Q: What does DFT (PBEsol) give for Rh₂CoPt₃ (space group Cmmm, no. 65)?
A: The mass per unit volume is 16.87 g/cc, the average nearest-neighbour interatomic distance is 2.671 Å, the lattice parameter a is 3.815 Å, the length of lattice vector b is 11.44 Å, the c-axis lattice parameter is 3.836 Å and the mean Pt–neighbor distance (8 nearest neighbors) is 2.690 Å.

Task: estimate the hybrid DFT (HSE06) result for Ag2SiSTe2 (space group Cmc21).
Answer: mass per unit volume 5.423 g/cc, average nearest-neighbour interatomic distance 2.427 Å, lattice parameter a 13.24 Å, length of lattice vector b 7.422 Å, c-axis lattice parameter 6.621 Å and mean Si–neighbor distance (4 nearest neighbors) 2.356 Å

Task: estimate the DFT (r2SCAN) result for Ni₂BiSb (space group Amm2, no. 38).
Answer: mass per unit volume 10.52 g/cc, average nearest-neighbour interatomic distance 2.619 Å, lattice parameter a 3.952 Å, length of lattice vector b 3.640 Å, c-axis lattice parameter 9.840 Å and mean Bi–neighbor distance (7 nearest neighbors) 2.784 Å

Q: What does DFT (PBEsol) give for Co₈FeAg (space group P2/m, no. 10) (superlattice period 1 + 1)?
A: The mass per unit volume is 9.440 g/cc, the average nearest-neighbour interatomic distance is 2.433 Å, the lattice parameter a is 4.370 Å, the length of lattice vector b is 2.514 Å, the c-axis lattice parameter is 10.28 Å and the β (conventional cell) is 98.28 degrees.

Q: What does hybrid DFT (HSE06) give for BaSrS6 (space group Pc) (2 + 2 superlattice)?
A: The mass per unit volume is 3.195 g/cc, the average nearest-neighbour interatomic distance is 2.313 Å, the lattice parameter a is 5.386 Å, the length of lattice vector b is 14.25 Å, the c-axis lattice parameter is 7.437 Å and the β (conventional cell) is 130.5 degrees.

Q: What does DFT (PBEsol) give for CoNi3Se2S2 (space group P-42m) (2 + 2 superlattice)?
A: The mass per unit volume is 5.682 g/cc, the average nearest-neighbour interatomic distance is 2.223 Å, the lattice parameter a is 5.100 Å, the c-axis lattice parameter is 10.27 Å, the mean Se–neighbor distance (4 nearest neighbors) is 2.290 Å and the mean S–neighbor distance (4 nearest neighbors) is 2.184 Å.

Q: What does DFT (PBEsol) give for Tb₂CuInC (space group P4/mmm, no. 123)?
A: The mass per unit volume is 8.949 g/cc, the average nearest-neighbour interatomic distance is 2.390 Å, the lattice parameter a is 4.926 Å, the c-axis lattice parameter is 3.887 Å and the mean Tb–neighbor distance (2 nearest neighbors) is 2.463 Å.

Q: What does DFT (r2SCAN) give for LaCePt8 (space group P4/nmm) (2 + 2 superlattice)?
A: The mass per unit volume is 16.19 g/cc, the average nearest-neighbour interatomic distance is 2.655 Å, the lattice parameter a is 6.433 Å, the c-axis lattice parameter is 9.119 Å, the mean La–neighbor distance (8 nearest neighbors) is 3.042 Å and the mean Ce–neighbor distance (8 nearest neighbors) is 2.932 Å.